Calculations on MoSSe (P6̄m2) (-2.25% biaxial strain in the (0001) plane, other dimensions held) with DFT (LDA) yield a me* of 0.43 m_e.